Simulation summary

At the rev-vdW-DF2 with HSE06 band edges level, Ar in an interstitial position in Mg1 Se4 Zn3 (P-43m, no. 215) (ordered structure, atoms exchanged with the bulk elements) (remark: a lower state may be missing; not checked against measurements) shows a defect formation enthalpy with the Fermi energy at midgap of 3.24 eV and a preferred defect charge q with the electron chemical potential at mid-gap of 0.00 e. According to HSE06, Na in an interstitial position in cubic lanthana (chemical potentials referenced to the elemental phases) (remark: a lower state may be missing; not checked against measurements) has a defect formation enthalpy with the Fermi energy at midgap of 0.11 eV, a preferred defect charge q with the electron chemical potential at mid-gap of 1 e, a defect formation energy of the +1 charge state for EF at the valence band edge of -2.36 eV and a defect formation energy of the 0 charge state for EF at the valence band edge of 2.14 eV. At the rev-vdW-DF2 with HSE06 band edges level, Au substituting for In in Al3 In1 P4 (P-43m, no. 215) (ordered structure, atoms exchanged with the bulk elements) (remark: not checked against measurements) shows a defect formation enthalpy with the Fermi energy at midgap of 1.86 eV and a preferred defect charge q with the electron chemical potential at mid-gap of -1 e. At the HSE06 level, Ru substituting for Al in Al1 As8 Ga7 (F-43m, no. 216) (ordered structure, atoms exchanged with the bulk elements) (remark: a hybrid suits this metal reservoir poorly; not checked against measurements) shows a defect formation enthalpy with the Fermi energy at midgap of 2.45 eV, a preferred defect charge q with the electron chemical potential at mid-gap of 0.00 e, a defect formation energy of the +1 charge state for EF at the valence band edge of 1.78 eV, a defect formation energy of the 0 charge state for EF at the valence band edge of 2.45 eV and a defect formation energy of the -1 charge state for EF at the valence band edge of 3.77 eV.